{"compound": "cubic yttrium hexaboride", "space_group": "Pm3̄m", "system": "crystal structure from r2SCAN", "method": "r2SCAN", "mean Fermi velocity v_F [×10⁵ m/s]": 10.9}
{"compound": "4H-SiC", "space_group": "P63mc", "system": "V on Si's site, 4H polytype, quasi-cubic (k) Si site, charge -1, 2 unpaired electrons, no free-carrier scattering, 1e20 defects/cm³, averaged over directions", "method": "r2SCAN + T-matrix and Boltzmann transport", "remark": "this method missed its lab check on dopants that give free carriers; the defect's scattering is probably a little low; leaves out scattering by the defect's spin or reorientation", "LTC at 300 K with the defect modelled solely by changes in interatomic force constants [W/m-K]": 273}
{"compound": "methylated amorphous SiO2 (a model of SiOCH), with 2.8 Si-CH3 and 1.4 OH per nm²", "system": "reaction Ru(tmm)(CO)3 → Ru(tmm)(CO)2* + CO (Ru(tmm)(CO)3 = tricarbonyl(trimethylenemethane)ruthenium) at a full inhibitor layer of butanoic acid (bound by nPrCOOH + OH* → C4H7O2* + H2O; 0.7 per nm²), 1.45 nm² cell", "method": "r2SCAN+rVV10", "remark": "not checked against measurements; one patch of a glass that a learned potential made; the slab may have a lower form", "reaction energy from the separated reactants to the adsorbed products [eV]": 0.86, "reaction energy including product desorption, relative to the separated reactants [eV]": 1.05}
{"compound": "gaseous TiCp(OMe)2", "system": "name: (cyclopentadienyl)dimethoxotitanium", "method": "PBE0-D3(BJ)//ωB97X-D3(BJ)", "remark": "not checked against measurements", "vertical IP [eV]": 6.54, "adiabatic IE [eV]": 6.37}
{"compound": "cubic copper", "space_group": "Fm3̄m", "system": "vacancy-assisted diffusion of substitutional W on Cu sites, path: the lowest for long-range travel", "method": "r2SCAN", "remark": "a rival form or path lies close; the same calculation in PBEsol missed its lab check", "lowest eigenvalue of the saddle-point elastic dipole tensor relative to the orientation-averaged ground state (positive for lattice expansion) [eV]": -6.6, "ΔP_2 (ΔP_1 ≤ ΔP_2 ≤ ΔP_3), principal values of the saddle-point elastic dipole minus the orientation-averaged ground-state dipole, positive = expansive [eV]": -1.6, "largest principal value of the saddle-point elastic dipole tensor relative to the orientationally averaged ground-state dipole tensor (positive for lattice expansion) [eV]": 4.7}
{"compound": "gas-phase conversion of MoO₂Br₂ to MoO₂(SiHCl₂)Br via silylation by SiH₂Cl₂ with release of HBr", "method": "ωB97M-V//ωB97X-D3(BJ)", "remark": "not checked against measurements; a species has a lower, rearranged form", "ΔH_r(T = 298 K) [kJ mol⁻¹]": 114.9, "molar Gibbs energy change on reaction at 100 °C and a pressure of 1 bar [kJ mol⁻¹]": 119.0, "molar Gibbs energy change on reaction at 200 °C and a pressure of 1 bar [kJ mol⁻¹]": 121.0, "molar Gibbs energy change on reaction at 300 °C and a pressure of 1 bar [kJ mol⁻¹]": 122.9, "molar Gibbs energy change on reaction at 400 °C and a pressure of 1 bar [kJ mol⁻¹]": 124.9}
{"compound": "cubic aluminium", "space_group": "Fm3̄m", "system": "step edge parallel to [010] between (100) terraces, vicinal (501), 10.0 Å terraces, step height 1 ML, no reconstruction, Al site with CN = 9 for r_cut = 3.41 Å", "method": "PBEsol", "outward relaxation perpendicular to the vicinal surface relative to the bulk-terminated position [Å]": 0.14, "average relative bond-length change Δd/d_bulk [%]": 1.0}
{"compound": "diamond (carbon)", "system": "Feᵢ defect, uncharged, 2 unpaired e⁻", "method": "r2SCAN", "on-site IFC of Fe (softest axis) [eV/Å²]": 39.9, "on-site IFC of Fe (intermediate axis) [eV/Å²]": 48.2, "largest eigenvalue of the on-site force-constant matrix of Fe [eV/Å²]": 69.8}
{"compound": "wurtzite gallium mononitride", "space_group": "P6₃mc", "system": "Nᵢ-Al_Ga, charge 0, spin 1/2, about C1 symmetry, nucleus: Ga with 4 N at 1.91 to 1.95 Å, 5.38 Å from the atom with the most spin", "method": "HSE06", "remark": "the isotropic part lacks core polarization", "gallium-69 hyperfine parameter along the principal axis of weakest coupling [MHz]": 6.86, "middle principal value of A(⁶⁹Ga) by magnitude [MHz]": 7.09, "largest-magnitude principal value of the ⁶⁹Ga hyperfine tensor [MHz]": 9.92}
{"compound": "interstitial molecular O₂ in low-density amorphous InGaZnO₄ (ρ = 5.53 g/cm³)", "system": "at the edge of a void, where it stays an S = 1 O₂ molecule at net charge 0, neither O attached to a metal, electron chemical potential at the CBM, O₂ gas reservoir", "method": "DD-PBE0", "remark": "a learned potential made the glass; not checked against measurements, and a related check on crystals missed; without dispersion; one site in one model", "E_f (q = 0) [eV]": 0.61, "E_f (q = -2) [eV]": -1.40}
{"compound": "cubic gold dialuminide", "space_group": "Fm3̄m", "system": "C bound to the Al vacancy, C surrounded by 4 Al and 1 Au, with matrix Au pushed off the regular sites", "method": "r2SCAN+rVV10 on rescaled r2SCAN geometries", "remark": "not checked against measurements", "interstitial C–vacancy binding energy without zero-point correction (positive = attractive) [eV]": 1.45, "trapping energy of interstitial carbon at the vacancy (positive if trapping is favourable, including r2SCAN zero-point energy) [eV]": 1.46}
{"compound": "perovskite CaTiO₃ with 1 N and 1 F both substituting for O per 8 formula units", "system": "lowest-energy configuration found, zero stress, space group P1, pseudocubic axes with a ≤ b ≤ c", "method": "PBEsol", "remark": "the same calculation in r2SCAN+rVV10 missed its lab check; functionals disagree on how polar it is; the cell is polar, so this may be a frozen ferroelectric's response", "polar soft-mode frequency ω_SM along a [cm-1]": 136, "soft-mode frequency along the b axis [cm-1]": 96, "frequency of the c-polarised soft phonon [cm-1]": 112, "a-axis soft-mode contribution normalized to the a-axis ionic dielectric constant": 0.12, "relative contribution of the soft mode to the lattice dielectric constant along b": 0.38, "soft-mode fraction of the ionic dielectric constant along c": 0.36}
{"compound": "interstitial H₂ molecule in amorphous In-Ga-Zn oxide (In:Ga:Zn = 3:2:1)", "system": "mean over sites beside voids", "method": "HISS + transition-state theory with r2SCAN prefactors", "remark": "a learned potential made the glass; not checked against measurements", "log10 of the lowest-barrier hop rate per second for H₂ migration, charge 0, at 100 °C": -3.2, "log10 of the lowest-barrier hop rate per second for H₂ migration, charge 0, at 250 °C": 1.2, "log10 of the lowest-barrier hop rate per second for H₂ migration, charge 0, at 400 °C": 3.6}
{"compound": "acetylacetone (enol) adsorbed on bare monoclinic WO3(001)", "system": "not dissociated, surface concentration 0.92E14 cm-2", "method": "r2SCAN+rVV10", "shortest bond from adsorbate O to surface W [Å]": 2.27, "largest Δd(O-H) on adsorption [Å]": -0.049, "largest Δd(C-O) on adsorption [Å]": 0.018, "largest change in C–C bond distance upon adsorption [Å]": -0.013}
{"compound": "hydroxylated α-Al2O3(0001), with 15.3 bridging OH per nm²", "system": "Si atom (in C3H9Si; bonded to 3 C, and to O of the surface) of the adsorbed product of the step O-H* + SiMe3Cl → O-SiMe3* + HCl, coverage 0.73 per nm²", "method": "PBEsol ΔSCF on r2SCAN+rVV10 geometries", "remark": "its lab check passed, but had no case like this; the product may have lower forms", "binding energy E_b of the silicon 2p3/2 level with respect to the vacuum level of the surface without adsorbates (calibrated to one measured line) [eV]": 104.89}
{"compound": "clean Mo(110)", "system": "S atom (bonded to 2 C, and to Mo of the surface) of intact adsorbed thiophene, adsorbate coverage of 0.89 per nm²", "method": "r2SCAN+rVV10", "remark": "at best metastable, as a reacted form is lower", "shortest S–C bond length [Å]": 1.81, "largest bond length d(S–C) [Å]": 1.86, "adsorbate–surface S–Mo bond length [Å]": 2.46, "z coordinate relative to the highest non-hydrogen atom of the slab without adsorbate [Å]": 2.4}
{"compound": "missing N atom at the 180° domain boundary on (213̄0) in wurtzite-phase AlN", "system": "IDB*, 1 kink/2½ cells, kinks shift with the DW step, ε_biaxial = +2% ⊥ polar axis, q = +1, 1 defect/82 Å² of DW", "method": "PBEsol on r2SCAN+rVV10 geometries", "remark": "not checked against measurements; uncorrected for its images' field, which can attract the wall", "E_bind (defect–wall, positive when attractive) [eV]": 0.172, "absolute energy difference between the two domains [eV]": 0.000}
{"compound": "OH-terminated amorphous HfO₂ (6.7 OH nm⁻²)", "system": "reaction OH* + BuNH2 → C4H10N* + H2O (BuNH2 = butylamine), simulation cell cross-section 1.19 nm²", "method": "ωB97M-V//r2SCAN+rVV10", "remark": "not checked against measurements; one patch of a glass that a learned potential made", "reaction energy from the separated reactants to the adsorbed products [eV]": -0.28, "reaction energy including product desorption, relative to the separated reactants [eV]": 0.47, "by-product desorption energy [eV]": 0.76}
{"compound": "otherwise H-covered Si(110)", "system": "band of the Si-H stretch of SiH bonded to Ge and two Si (one mode per cell) at the reacting site before the step GeH3* → GeH* + H2(g) (at two bonded surface atoms (Ge-GeH3 and Ge-H)), 1.3 nm² cell", "method": "PBEsol", "d_avg of the bonds involved in the stretching mode [Å]": 1.508}
{"compound": "diamond-cubic Ge", "space_group": "Fd-3m", "system": "Cr on Ge's site, charge -1, 3 unpaired electrons, no free-carrier scattering", "method": "HSE06 (partly with r2SCAN force constants) + T-matrix and Boltzmann transport", "remark": "the same calculation in r2SCAN missed its lab check on dopants that give free carriers; leaves out scattering by the defect's spin or reorientation; from a small supercell, whose images affect the defect strongly", "defect concentration at which κ_latt(300 K) is 10% below its defect-free value [cm^-3]": 6e+17, "defect concentration at which κ_latt(300 K) is 50% below its defect-free value [cm^-3]": 2.6e+19}
{"compound": "bixbyite yttrium sesquioxide", "system": "Si_Y defect, C2-symmetric defect with net charge +1", "method": "PBEsol at r2SCAN's lattice", "average distance between the defect Si atom and 4 neighboring O atoms [Å]": 1.702}
{"compound": "O at the (11-21)[1-100] symmetric tilt grain boundary in hcp Ru", "system": "interstitial, 2.39 solute atoms per nm²", "method": "LAK + Landauer transport", "remark": "the same calculation in r2SCAN missed its lab check on pure metals' clean boundaries", "ΔRA relative to the clean boundary [fΩ m²]": 0.168, "specific resistance [fΩ m²]": 0.566, "average probability of electron reflection [%]": 47.1, "area-normalised Landauer conductance, G/A [×10¹⁵ S/m²]": 0.8311}
{"compound": "an isolated pair of neutral Ru and Ir atoms", "system": "lowest electronic state found, positive if the Ir end is positive", "method": "scalar-relativistic r2SCAN", "μ at 1.5 Å separation [D]": 0.30, "μ at 1.6 Å separation [D]": 0.38, "μ at 1.8 Å separation [D]": -1.47, "μ at 2 Å separation [D]": -1.20}
{"compound": "cyclo[CH(SiI₂)CHCHCHCH] adsorbate on Ni-terminated Ni₂Si(100) in the δ phase (setting with b < a < c)", "method": "r2SCAN+rVV10//rev-vdW-DF2", "remark": "the same calculation in rev-vdW-DF2 missed its lab check", "formation energy referenced to gas-phase HI, SiH₄, CH₄ and H₂ [eV]": 1.05}
{"compound": "clean W(110)", "system": "reaction [C5H4N]* + Hf(NEtMe)4 → NEtMe* + [C5H4N]Hf(NEtMe)3* (Hf(NEtMe)4 = tetrakis(ethylmethylamido)hafnium) at a full inhibitor layer of pyridine (bound by pyridine → C5H4N* + ½ H2; 4.7 per nm²), less one molecule per cell,, simulation cell cross-section 1.48 nm²", "method": "r2SCAN+rVV10", "remark": "not checked against measurements; from a constrained structure, not a true saddle", "TS energy relative to separated reactants [eV]": 1.22, "activation energy E_a referenced to the adsorbed state [eV]": 2.36}
{"compound": "MFM capacitor at V = 0 (film: Pca21 Hf₀.₅Zr₀.₅O₂ (111), both electrodes: Ru (0001))", "system": "6 cation planes thick, ordered alloy, hcp Ru strained to fit the film, abrupt single-domain model, polarization counted from cubic fluorite, with Nb in place of all the outermost cations and 1/2 O added for each outermost cation at its top interface, polarized toward the top interface", "method": "LDA on r2SCAN+rVV10 geometries", "remark": "not checked against measurements; the film became distorted at an interface", "shift in the top-electrode electron injection barrier, referenced to the stoichiometric interface [eV]": -0.20}
{"compound": "the gas-phase ligand exchange Ir(acac)(CO)2 + BH3 → IrH(CO)2 + BH2OC(CH3)(CHC(CH3)(O))", "system": "acac: acetylacetonate", "method": "PW6B95-D3(BJ)//ωB97X-D3(BJ)", "remark": "not checked against measurements", "ΔH_TS (298 K, singlet, step 2 of 2, vs. separated reactants) [kJ mol⁻¹]": -43.4}
{"compound": "uncoated TiN(100) substrate", "system": "ordered monolayer of the thiol C6H6S (R-SH → RS* + ½ H2, R = phenyl), surface density 4.48 molecules per nm², 2 in each cell", "method": "r2SCAN+rVV10 on rev-vdW-DF2 geometries", "remark": "not checked against measurements", "energy of reaction per attached molecule starting from the unfunctionalised substrate and the gas (negative if downhill) [eV]": -1.53, "work function of the surface without the monolayer [eV]": 2.78}
{"compound": "gaseous OsBr", "system": "name: osmium monobromide", "method": "PBE0-D3(BJ)//ωB97X-D3(BJ)", "ΔE(quartet → sextet) excluding zero-point energy [eV]": 0.10}
{"compound": "the Σ5 (001) twist grain boundary in rock-salt TaC", "method": "r2SCAN", "largest cavity radius, center to nearest nucleus [Å]": 2.13}
{"compound": "isolated system of one neutral boron atom and one neutral scandium atom", "system": "best candidate found for the electronic ground state", "method": "scalar-relativistic r2SCAN", "energy separation of the two lowest-lying electronic configurations found at an internuclear distance of 0.35 Å [eV]": 0.68, "energy separation of the two lowest-lying electronic configurations found at an internuclear distance of 1.4 Å [eV]": 0.62, "energy separation of the two lowest-lying electronic configurations found at an internuclear distance of 1.5 Å [eV]": 0.32, "energy separation of the two lowest-lying electronic configurations found at an internuclear distance of 1.6 Å [eV]": 0.02, "energy separation of the two lowest-lying electronic configurations found at an internuclear distance of 1.8 Å [eV]": 0.26}
{"compound": "the reaction Ta(CH3)2Cl2* → Ta(CH3)2Cl* + Cl* on Al-terminated Al3Ta(110)", "method": "harmonic transition-state theory on optB88-vdW//rev-vdW-DF2", "remark": "the same calculation in rev-vdW-DF2 missed its lab check on barriers", "log10 of the forward rate coefficient in s⁻¹ at 200 °C": 7.6, "log10 of the forward rate coefficient in s⁻¹ at 300 °C": 8.5, "log10 of the forward rate coefficient in s⁻¹ at 400 °C": 9.2, "log10(k_rev/s⁻¹) at 300 °C, per site at unit coverages": 9.8}